Relaxed structures from a DFT study of F on O's site next to Li on Be's site in BeO (P63mc)

They can include metastable forms and reference structures, such as a clean host or a free molecule. Learned potentials proposed many of the starting structures, and made any amorphous part.

A periodic cell (Be149FLiO149), relaxed in HSEsol:
300
Lattice="13.3585 0 0 -6.6792 11.5688 0 0 0 13.0094" pbc="T T T"
Be -0.008 1.523 0.004
Be 2.68 1.531 0.002
Be 5.35 1.536 0.003
Be 8.014 1.543 0
Be 10.684 1.541 0.001
Be 1.328 3.725 0.043
Be -1.349 3.849 0.008
Be 9.347 3.855 0.001
Be -2.693 6.174 0.004
Be -0.118 6.23 0.043
Be 8.017 6.171 0.002
Be -4.012 8.486 0.001
Be -1.342 8.497 0.002
Be -5.344 10.793 0.001
Be -2.674 10.797 0.001
Be -0.003 10.807 0.003
Be 5.345 10.8 0.002
O -0.001 1.543 1.64
O 2.671 1.544 1.638
O 5.343 1.539 1.642
O 8.014 1.543 1.639
O 10.687 1.543 1.639
O -1.337 3.856 1.641
O 1.332 3.856 1.631
O 4.009 3.852 1.643
O 6.68 3.855 1.638
O 9.351 3.857 1.639
O -2.672 6.17 1.64
O -0.003 6.167 1.631
O 5.343 6.168 1.64
O 8.017 6.171 1.641
O -4.008 8.484 1.639
O -1.336 8.483 1.638
O 1.332 8.488 1.643
O 4.005 8.485 1.64
O 6.678 8.484 1.638
O -5.343 10.798 1.639
O -2.673 10.797 1.639
O -0.004 10.799 1.642
O 2.671 10.799 1.638
O 5.345 10.8 1.641
O 2.661 6.164 1.78
Be 1.336 0.769 2.171
Be 4.009 0.771 2.17
Be 6.679 0.771 2.171
Be 9.349 0.769 2.168
Be 12.02 0.768 2.172
Be -0.007 3.081 2.18
Be 2.685 3.087 2.175
Be 5.343 3.086 2.169
Be 8.012 3.085 2.168
Be 10.681 3.082 2.172
Be -1.343 5.395 2.18
Be 1.354 5.41 2.202
Be 3.994 5.407 2.182
Be 6.673 5.401 2.166
Be 9.346 5.399 2.172
Be -2.674 7.715 2.171
Be 0.008 7.723 2.175
Be 2.672 7.697 2.182
Be 5.335 7.708 2.162
Be 8.011 7.713 2.168
Be -4.009 10.026 2.169
Be -1.336 10.029 2.17
Be 1.336 10.026 2.169
Be 4.006 10.021 2.166
Be 6.677 10.023 2.168
O 1.335 0.771 3.807
O 4.006 0.771 3.808
O 6.679 0.772 3.809
O 9.351 0.772 3.807
O 12.022 0.772 3.808
O -0.002 3.083 3.81
O 2.669 3.086 3.811
O 5.345 3.082 3.81
O 8.016 3.085 3.807
O 10.686 3.085 3.808
O -1.339 5.399 3.81
O 1.317 5.389 3.836
O 4.019 5.391 3.834
O 6.682 5.398 3.808
O 9.351 5.398 3.808
O -2.673 7.713 3.807
O -0.001 7.71 3.81
O 2.67 7.727 3.834
O 5.342 7.712 3.809
O 8.015 7.713 3.807
O -4.008 10.026 3.807
O -1.337 10.026 3.808
O 1.334 10.029 3.81
O 4.008 10.029 3.808
O 6.679 10.027 3.807
Be -0.001 1.539 4.338
Be 2.671 1.542 4.337
Be 5.344 1.543 4.337
Be 8.015 1.543 4.337
Be 10.685 1.541 4.337
Be -1.339 3.855 4.34
Be 1.333 3.854 4.349
Be 4.012 3.857 4.344
Be 6.679 3.857 4.336
Be 9.349 3.856 4.337
Be -2.676 6.171 4.338
Be -0.004 6.17 4.349
Be 2.674 6.172 4.33
Be 5.345 6.169 4.341
Be 8.013 6.17 4.336
Be -4.01 8.484 4.336
Be -1.337 8.484 4.337
Be 1.338 8.488 4.344
Be 4.007 8.486 4.341
Be 6.676 8.482 4.334
Be -5.345 10.796 4.337
Be -2.673 10.797 4.337
Be 0 10.799 4.337
Be 2.672 10.798 4.336
Be 5.342 10.796 4.336
O -0.001 1.542 5.976
O 2.671 1.541 5.975
O 5.343 1.541 5.975
O 8.015 1.543 5.975
O 10.686 1.543 5.976
O -1.337 3.856 5.977
O 1.334 3.853 5.986
O 4.007 3.852 5.982
O 6.68 3.856 5.975
O 9.351 3.856 5.976
O -2.673 6.171 5.976
O -0.004 6.171 5.986
O 2.67 6.169 5.981
O 5.346 6.171 5.981
O 8.016 6.171 5.975
O -4.008 8.484 5.975
O -1.338 8.485 5.975
O 1.332 8.486 5.982
O 4.009 8.486 5.981
O 6.681 8.485 5.974
O -5.344 10.798 5.975
O -2.673 10.797 5.975
O -0.002 10.798 5.975
O 2.671 10.799 5.975
O 5.344 10.799 5.975
Be 1.336 0.769 6.504
Be 4.008 0.771 6.504
Be 6.679 0.772 6.504
Be 9.35 0.771 6.505
Be 12.021 0.77 6.504
Be -0.003 3.082 6.505
Be 2.674 3.081 6.504
Be 5.345 3.084 6.505
Be 8.014 3.085 6.505
Be 10.684 3.084 6.505
Be -1.34 5.398 6.505
Be 1.338 5.401 6.505
Be 4.008 5.4 6.504
Be 6.68 5.399 6.505
Be 9.349 5.399 6.504
Be -2.674 7.714 6.504
Be -0.002 7.717 6.504
Be 2.673 7.714 6.504
Be 5.345 7.714 6.505
Be 8.014 7.713 6.504
Be -4.008 10.026 6.504
Be -1.337 10.028 6.504
Be 1.335 10.029 6.505
Be 4.007 10.028 6.505
Be 6.679 10.026 6.504
O 1.335 0.771 8.144
O 4.007 0.77 8.143
O 6.679 0.772 8.142
O 9.351 0.773 8.143
O 12.022 0.772 8.143
O -0.003 3.083 8.144
O 2.671 3.081 8.142
O 5.346 3.083 8.141
O 8.016 3.085 8.143
O 10.686 3.085 8.144
O -1.339 5.398 8.144
O 4.008 5.399 8.145
O 6.683 5.397 8.141
O 9.351 5.399 8.143
O -2.673 7.713 8.144
O -0.005 7.715 8.142
O 2.672 7.713 8.145
O 5.347 7.715 8.139
O 8.016 7.713 8.142
O -4.008 10.026 8.143
O -1.337 10.027 8.143
O 1.335 10.03 8.141
O 4.007 10.031 8.141
O 6.68 10.027 8.142
O 1.336 5.4 8.156
Be -0.002 1.538 8.671
Be 2.673 1.538 8.672
Be 5.345 1.542 8.672
Be 8.015 1.543 8.673
Be 10.685 1.541 8.673
Be 1.337 3.844 8.653
Be -1.34 3.854 8.671
Be 4.012 3.853 8.669
Be 6.68 3.857 8.674
Be 9.349 3.856 8.673
Be -2.677 6.172 8.671
Be -0.011 6.178 8.653
Be 2.686 6.179 8.674
Be 5.349 6.173 8.67
Be 8.014 6.171 8.672
Be -4.01 8.484 8.673
Be -1.339 8.487 8.672
Be 1.335 8.49 8.669
Be 4.013 8.488 8.67
Be 6.679 8.484 8.673
Be -5.344 10.796 8.673
Be -2.673 10.797 8.672
Be 0 10.8 8.672
Be 2.672 10.798 8.674
Be 5.343 10.797 8.672
O 0 1.543 10.311
O 2.67 1.541 10.312
O 5.344 1.538 10.308
O 8.015 1.543 10.311
O 10.687 1.544 10.312
O 4.008 3.841 10.296
O -1.335 3.857 10.314
O 1.334 3.853 10.306
O 6.68 3.856 10.311
O 9.352 3.857 10.312
O -2.672 6.171 10.311
O -0.004 6.17 10.306
O 2.668 6.168 10.335
O 5.355 6.175 10.296
O 8.02 6.172 10.309
O -4.007 8.485 10.311
O -1.338 8.484 10.312
O 1.323 8.493 10.296
O 4.017 8.492 10.296
O 6.683 8.486 10.31
O -5.343 10.798 10.311
O -2.673 10.797 10.311
O -0.004 10.8 10.308
O 2.671 10.799 10.311
O 5.347 10.802 10.309
Be 1.332 5.397 10.675
Be 1.336 0.768 10.841
Be 4.01 0.769 10.839
Be 6.679 0.771 10.842
Be 9.349 0.771 10.842
Be 12.021 0.768 10.84
Be -0.008 3.076 10.835
Be 2.684 3.081 10.833
Be 5.347 3.08 10.843
Be 8.014 3.085 10.842
Be 10.682 3.083 10.841
Be -1.348 5.397 10.835
Be 6.682 5.401 10.844
Be 9.347 5.399 10.84
Be -2.675 7.715 10.841
Be 0.002 7.726 10.833
Be 5.342 7.712 10.841
Be 8.013 7.713 10.842
Be -4.009 10.026 10.841
Be -1.336 10.03 10.839
Be 1.333 10.033 10.843
Be 4.011 10.029 10.844
Be 6.679 10.025 10.842
Be 4.041 5.382 10.858
Be 2.674 7.751 10.858
F 1.203 5.323 12.432
O 4.133 5.316 12.429
O 2.663 7.863 12.429
O 1.336 0.772 12.482
O 4.007 0.769 12.479
O 6.679 0.771 12.48
O 9.351 0.778 12.479
O 12.024 0.775 12.479
O -0.006 3.075 12.481
O 2.665 3.09 12.478
O 5.36 3.055 12.479
O 8.021 3.083 12.479
O 10.688 3.086 12.481
O -1.348 5.4 12.481
O 6.711 5.397 12.479
O 9.354 5.398 12.479
O -2.672 7.713 12.481
O 0 7.705 12.478
O 5.342 7.712 12.475
O 8.017 7.714 12.48
O -4.008 10.027 12.48
O -1.339 10.028 12.479
O 6.681 10.028 12.48
O 1.318 10.056 12.479
O 4.021 10.056 12.479
Be 4.042 3.862 13.007
Be 6.683 3.855 13.006
Li 2.718 6.197 13.008
Be 5.348 6.151 12.999
Be 1.357 8.511 13.007
Be 3.993 8.498 12.999
Be 6.671 8.479 13.008
Be 2.672 10.802 13.006

A periodic cell (Be149FLiO149, charge -2), relaxed in HSEsol:
300
Lattice="13.3585 0 0 -6.6792 11.5688 0 0 0 13.0094" pbc="T T T"
Be -0.004 1.517 0.016
Be 5.339 1.549 0.004
Be 10.692 1.547 0.002
Be 2.662 1.566 0.015
Be -1.292 3.852 0.012
Be 3.987 3.879 -0.001
Be 9.364 3.861 -0.001
Be -5.341 10.792 0.006
Be -2.679 10.813 0.002
Be 5.346 10.8 0.004
Be 0.149 5.797 0.071
Be 1.245 3.841 0.191
O 5.346 1.536 1.646
O 8.015 1.543 1.64
O 10.685 1.535 1.644
O 6.681 3.853 1.638
O 9.352 3.853 1.64
O -2.676 6.164 1.636
O 5.342 6.16 1.637
O 8.017 6.167 1.638
O -4.01 8.479 1.638
O -1.35 8.502 1.643
O 1.333 8.491 1.636
O 4.006 8.481 1.641
O 6.678 8.476 1.637
O -5.345 10.782 1.646
O -2.674 10.792 1.643
O -0.003 10.803 1.639
O 2.673 10.8 1.637
O 5.34 10.782 1.645
O -0.02 1.492 1.659
O 2.688 1.499 1.656
O -1.334 3.839 1.662
O 4.006 3.837 1.656
Be 1.32 5.287 1.674
O -0.06 6.208 1.682
O 1.344 3.649 1.804
O 2.67 6.154 1.787
Be 12.013 0.747 2.177
Be 1.337 0.758 2.178
Be 4.014 0.755 2.175
Be 6.68 0.769 2.167
Be 9.349 0.766 2.166
Be -0.018 3.028 2.236
Be 2.7 3.031 2.231
Be 5.338 3.086 2.167
Be 8.014 3.086 2.164
Be 10.689 3.082 2.171
Be -1.326 5.4 2.186
Be 3.971 5.393 2.185
Be 6.669 5.399 2.159
Be 9.355 5.399 2.161
Be -2.662 7.709 2.158
Be 0.002 7.71 2.153
Be 2.649 7.671 2.169
Be 5.326 7.698 2.155
Be 8.013 7.707 2.162
Be -4.006 10.018 2.168
Be -1.336 10.023 2.164
Be 1.335 10.014 2.155
Be 3.999 10.007 2.163
Be 6.675 10.014 2.167
O 1.335 0.76 3.822
O 4.014 0.76 3.819
O 6.681 0.771 3.81
O 9.348 0.77 3.808
O 12.014 0.757 3.819
O 5.354 3.076 3.813
O 8.015 3.082 3.807
O 10.676 3.076 3.813
O -1.353 5.387 3.824
O 4.028 5.379 3.838
O 6.684 5.395 3.805
O 9.347 5.395 3.804
O -2.676 7.71 3.803
O -0.004 7.722 3.814
O 2.669 7.727 3.828
O 5.344 7.708 3.804
O 8.014 7.71 3.805
O -4.008 10.022 3.81
O -1.337 10.029 3.808
O 1.334 10.034 3.803
O 4.005 10.026 3.807
O 6.678 10.02 3.81
O -0.029 3.052 3.86
O 2.7 3.055 3.862
O 1.321 5.373 3.936
Be 5.345 1.54 4.338
Be 8.015 1.541 4.335
Be 10.683 1.538 4.339
Be -1.342 3.851 4.347
Be 1.334 3.866 4.333
Be 6.679 3.855 4.333
Be 9.349 3.855 4.334
Be 2.64 6.146 4.295
Be -2.671 6.167 4.33
Be 0.024 6.152 4.317
Be 5.339 6.163 4.332
Be 8.014 6.166 4.329
Be -4.007 8.479 4.331
Be -1.331 8.479 4.324
Be 1.334 8.48 4.324
Be 3.999 8.476 4.328
Be 6.674 8.476 4.33
Be -5.345 10.791 4.339
Be -2.669 10.792 4.339
Be 0.001 10.795 4.33
Be 2.668 10.792 4.33
Be 5.337 10.788 4.337
Be -0.006 1.527 4.358
Be 2.676 1.531 4.358
Be 4.014 3.851 4.352
O -0.003 1.527 5.993
O 2.672 1.528 5.994
O 5.344 1.54 5.98
O 8.015 1.544 5.976
O 10.684 1.54 5.98
O -1.345 3.849 5.982
O 1.334 3.832 6.002
O 4.015 3.848 5.988
O 6.682 3.855 5.975
O 9.348 3.856 5.976
O -2.686 6.175 5.967
O -0.021 6.181 5.988
O 2.686 6.178 5.983
O 5.357 6.174 5.971
O 8.015 6.171 5.971
O -4.012 8.486 5.973
O -1.349 8.494 5.964
O 1.333 8.496 5.964
O 4.017 8.492 5.968
O 6.683 8.485 5.971
O -5.344 10.793 5.98
O -2.675 10.798 5.979
O -0.003 10.802 5.972
O 2.672 10.802 5.971
O 5.344 10.796 5.977
Be 1.336 0.767 6.517
Be 4.007 0.77 6.514
Be 6.678 0.772 6.506
Be 9.35 0.771 6.506
Be 12.02 0.768 6.512
Be 0 3.082 6.506
Be 2.67 3.082 6.508
Be 5.345 3.085 6.509
Be 8.014 3.086 6.506
Be 10.684 3.085 6.508
Be -1.347 5.4 6.484
Be 1.337 5.401 6.461
Be 4.013 5.401 6.486
Be 6.681 5.4 6.501
Be 9.348 5.401 6.501
Be -2.673 7.715 6.497
Be -0.005 7.724 6.478
Be 2.673 7.717 6.478
Be 5.344 7.714 6.496
Be 8.014 7.713 6.501
Be -4.008 10.026 6.506
Be -1.338 10.029 6.501
Be 1.335 10.028 6.498
Be 4.007 10.026 6.5
Be 6.679 10.024 6.505
O 6.679 0.778 8.143
O 9.35 0.777 8.144
O 12.021 0.775 8.148
O -0.006 3.085 8.144
O 2.672 3.087 8.145
O 5.349 3.085 8.144
O 8.015 3.087 8.144
O 10.681 3.084 8.144
O -1.366 5.392 8.106
O 1.336 5.411 8.12
O 4.032 5.395 8.113
O 6.689 5.399 8.137
O 9.345 5.399 8.139
O -2.677 7.718 8.134
O -0.01 7.746 8.099
O 2.677 7.741 8.106
O 5.35 7.719 8.13
O 8.016 7.715 8.14
O -4.009 10.031 8.144
O -1.341 10.041 8.136
O 1.335 10.043 8.132
O 4.01 10.04 8.135
O 6.681 10.03 8.143
O 1.336 0.774 8.153
O 4.005 0.778 8.151
Be -0.039 6.2 8.583
Be 2.707 6.196 8.605
Be -0.001 1.549 8.682
Be 5.343 1.548 8.68
Be 8.014 1.546 8.677
Be 10.686 1.546 8.679
Be 2.669 1.555 8.688
Be -1.339 3.862 8.669
Be 1.333 3.864 8.65
Be 4.007 3.861 8.67
Be 6.679 3.86 8.677
Be 9.35 3.859 8.677
Be -2.677 6.174 8.666
Be 5.352 6.175 8.663
Be 8.016 6.172 8.674
Be -4.007 8.487 8.674
Be -1.338 8.496 8.667
Be 1.333 8.492 8.656
Be 4.011 8.494 8.663
Be 6.679 8.487 8.673
Be -5.344 10.802 8.68
Be -2.674 10.806 8.678
Be -0.001 10.803 8.674
Be 2.671 10.801 8.674
Be 5.344 10.802 8.676
O -0.086 6.216 10.158
O 2.742 6.207 10.195
O 5.34 1.548 10.312
O 8.015 1.548 10.311
O 10.689 1.548 10.314
O 0.004 1.552 10.312
O 2.661 1.564 10.323
O -1.336 3.859 10.302
O 1.326 3.9 10.295
O 4.004 3.851 10.294
O 6.68 3.86 10.312
O 9.353 3.86 10.312
O -2.684 6.178 10.301
O 5.372 6.183 10.285
O 8.023 6.175 10.308
O -4.011 8.493 10.308
O -1.358 8.512 10.29
O 1.33 8.501 10.271
O 4.032 8.51 10.282
O 6.688 8.493 10.307
O -5.343 10.806 10.314
O -2.682 10.815 10.31
O -0.006 10.81 10.305
O 2.675 10.808 10.306
O 5.352 10.809 10.308
Be 1.325 5.506 10.542
Be 6.675 0.777 10.846
Be 9.353 0.776 10.846
Be 12.028 0.779 10.848
Be 8.015 3.091 10.846
Be -1.329 5.416 10.814
Be 4.03 5.403 10.831
Be 6.683 5.407 10.846
Be 9.357 5.405 10.846
Be -2.666 7.723 10.84
Be 2.678 7.747 10.845
Be 5.342 7.718 10.837
Be 8.018 7.717 10.842
Be -4.008 10.033 10.845
Be -1.343 10.038 10.847
Be 1.333 10.028 10.844
Be 4.013 10.033 10.845
Be 6.681 10.031 10.845
Be 1.335 0.783 10.854
Be 3.998 0.789 10.85
Be 0.008 3.102 10.862
Be 2.652 3.127 10.875
Be 5.333 3.093 10.852
Be 10.695 3.093 10.851
Be -0.009 7.735 10.859
F 1.264 6.029 11.933
O 4.129 5.331 12.407
O -1.317 5.379 12.449
O -0.029 7.857 12.447
O 2.692 7.908 12.416
O 1.337 0.759 12.491
O 3.997 0.786 12.483
O 6.676 0.789 12.48
O 9.354 0.789 12.48
O 12.021 0.763 12.482
O -0.017 3.014 12.485
O 2.639 3.102 12.504
O 5.349 3.068 12.483
O 8.021 3.09 12.48
O 10.693 3.085 12.486
O 6.715 5.401 12.477
O 9.371 5.402 12.479
O -2.672 7.718 12.474
O 5.35 7.717 12.47
O 8.021 7.714 12.478
O -4.009 10.027 12.481
O 6.684 10.025 12.481
O -1.359 10.07 12.477
O 1.329 10.094 12.471
O 4.03 10.069 12.476
Be 8.015 1.549 13.008
Be 6.674 3.86 13.004
Be -2.626 6.173 13.003
Li 2.656 6.161 12.989
Be 5.333 6.153 12.993
Be 8.031 6.169 13.008
Be -4 8.48 13.007
Be -1.319 8.501 13.004
Be 1.329 8.505 12.974
Be 3.992 8.505 12.998
Be 6.674 8.476 13.006
Be -0.006 10.811 13.004
Be 2.674 10.807 13.002
